Simulation summary

Compound & Space group & System & Functional & Result & experiment \\
\hline
Ti10CuGa2Sb5 & Cm & (010) surface & r²SCAN+rVV10 & electron work function 4.4 eV & - \\
Zn15In2P12 & C2/c & - & DFT-r2SCAN & net spin moment 0.0 Bohr magnetons per atom & - \\
SrTi(BO3)2 & R-3, rhombohedral & - & DFT-r2SCAN & calculated electronic band gap 3.5 eV & - \\
Mg4P6N12Te & P1, triclinic & - & DFT-r2SCAN & bulk modulus B0 110 GPa & - \\
ScHf2B2N2 & P63/mmc, hexagonal & spin-orbit: if heavy & the bands' velocities (r²SCAN, with PBEsol's spin-orbit correction) & plasma frequency ωp (r²SCAN, with any spin-orbit correction) 4.07 eV & - \\
Y3ScSi4O14 & P2, monoclinic & - & DFT-r2SCAN & E_form -3.5 eV per atom & - \\
stannite-type Cu2ZnSiTe4 & - & (103) face & DFT-r2SCAN & surface energy γ 0.4 J m⁻² & - \\
PbBi6O12 & P-1 & (001) surface & DFT-r2SCAN & surface energy γ 0.3 J m⁻² & - \\
SmInS3 & Pnma, orthorhombic & - & HSE06+D3 & ρ 5.70 g/cm^3 & SmInS3 (orthorhombic, Pbam): density = 5.04 g/cm³ (X-ray density) \\
H-phase Ti2CS & - & - & DFT-r2SCAN & E_form -1.4 eV per atom & - \\
TiTa2N3 & P63/mmc, hexagonal & - & DFT-r2SCAN & largest local moment 0.47 Bohr magnetons; saturation magnetic polarisation Js 0.00 T; magnitude of the spin polarization at the Fermi level 0.00 %; energy of the lowest non-ferromagnetic order relative to the ferromagnetic state -9 meV per magnetic atom & - \\
HfIr3H & R3m, rhombohedral & - & r²SCAN, with independent particles & film extinction coefficient at 365 nm 2.87; 365 nm refractive index (RI) of the film 4.19 & - \\
LuB3O6 & P63/mmc & - & DFT-HSE06 & calculated electronic band gap 5.9 eV & - \\
H3PO2 & C2, monoclinic & - & r²SCAN+rVV10 & E_form -1.0 eV per atom & H3PO2 (phase not stated): formation enthalpy = -145.5 kcal/mol, or -1.052 eV/atom (298 K) \\
ZnBe2Te3 & I-4m2, tetragonal & - & DFT-r2SCAN & net spin moment 0.0 Bohr magnetons per atom & - \\
InSbS3 & R3m, rhombohedral & - & r²SCAN+rVV10 & V/N 23 Å3/atom & - \\
NdCr19O48 & R3 & pair: Cr Nd & a learned potential & lowest energy to swap two atoms with a machine-learned force field (MLFF-optimized cells, not reoptimized by DFT) 0.43 eV & - \\
Sc4CON2 & P4/mmm, tetragonal & spin-orbit: if heavy & linear response in r²SCAN & λep 0.25 & - \\
MgAl4Ti5N10 & P3m1 & - & DFT-r2SCAN & shear modulus G 113 GPa; Young's modulus 293 GPa & - \\
CuBO2 delafossite & - & temperature: 600, bands: hse06, doping: 21 & Boltzmann transport at a constant relaxation time (r²SCAN's bands fitted to HSE06's, with spin-orbit coupling) & thermoelectric power for 10²¹ electrons/cm³ at 600 K assuming a constant relaxation time -106 μV/K; m*_cond (n-type, n = 10²¹ cm⁻³, T = 600 K) 0.62 m_e; electron complexity factor at 600 K and n = 10²¹ cm⁻³ 5.4; peak thermoelectric power factor (PF) for electrons at 600 K with a constant relaxation time of 10 fs 51.9 μW/(cm K²); doping-optimised n-type power factor along the most favourable axis at 600 K for a 10 fs scattering time 57.6 μW/(cm K²); thermoelectric power factor (PF) anisotropy ratio, best/worst axis, with electron doping optimized for the best axis (T = 600 K) 1.2 & - \\
PtGa2 & I4/mcm, tetragonal & - & DFT-r2SCAN & net spin moment 0.0 Bohr magnetons per atom & - \\
Ag2CuTaS4 & Pmn21, orthorhombic & - & DFT-HSE06 & maximum phonon frequency ω_max at Γ (HSE06, no NAC) 433 cm^-1; IR intensity of the strongest mode (HSE06) 687 km/mol per formula unit; total IR intensity per unit volume (HSE06) 11.64 km/mol per Å³; HSE06-calculated ratio of the strongest infrared line's strength to the summed strength of all lines 33 % & - \\
Y5ZnSe4 & I4/m & - & DFT-r2SCAN & shear modulus G 45 GPa; Young's modulus 112 GPa & - \\
Li2RuSi3 & P63/mmc, hexagonal & - & isotropic Eliashberg theory in PBEsol & superconducting transition temperature from isotropic Eliashberg theory 15.1 K & - \\
Ti3InO & Cmcm, orthorhombic & - & DFT-r2SCAN & net spin moment 0.0 Bohr magnetons per atom & - \\
Mg2SnGeN4 & Pmn21, orthorhombic & (210) face & DFT-r2SCAN & surface energy γ 1.7 J m⁻² & - \\
Se8S & C2 & wavelength: 580, thickness: 500, diameter: 5, bias: 0, gap: HSE06, bands: semilocal & a photodiode's simulation (drift-diffusion, with HSE06's gap and AMSET on r²SCAN's bands) & QE (λ = 580 nm) 99 %; J_sat 2938.1 A/cm² & - \\
AlSb & F-43m & carriers: electrons & PBEsol, with HSE06's band energies & μe (best axis, full e–ph matrix elements) 360 cm²/(V s); n-type weighted mobility μn(md*/m0)^(3/2) 550 cm²/(V s); electron momentum scattering time 71 fs; abs(S) at ne = 10¹⁸ cm⁻³ (same model) 460 μV/K; acoustic-mode share of the resistance to electron transport, to the nearest 5 percent 35 %; m*_DOS (electrons, HSE06 bands) 1.34 m_e & - \\
CoFe4Te4 & Pmm2, orthorhombic & - & DFT-r2SCAN & net spin moment 0.0 Bohr magnetons per atom & - \\
4H-SiC & P63mc, hexagonal & temperature: 300 & Boltzmann equation in the hybrid HSE06 & average κL at 300 K (HSE06, BTE) 434.75 W/mK; HSE06 Boltzmann-transport lattice thermal conductivity κl along the poorest-conducting direction at 300 K 367.02 W/mK; lattice thermal conductivity anisotropy ratio κ_max/κ_min at 300 K (BTE, HSE06) 1.28; average phonon linewidth-to-frequency ratio at 300 K from the Boltzmann transport equation with HSE06 0.12 %; proportion of lattice thermal conductivity due to interband phonon tunnelling at 300 K (Boltzmann transport, HSE06) 0.08 % & thermal conductivity = 4.9 W/(cm K) (4H, 298 K, high purity) \\
ordered Cd0.25Zn0.75Te & P-43m, cubic & carriers: electrons & PBEsol, with the gap widened to HSE06's & high-frequency dielectric constant with the band gap corrected to the HSE06 value 7.3; static relative permittivity εr with the bandgap opened to match HSE06 10.2 & - \\
Pb4Hf3TiO12 & Pc, monoclinic & - & DFT-r2SCAN & V/N 14 Å3/atom & - \\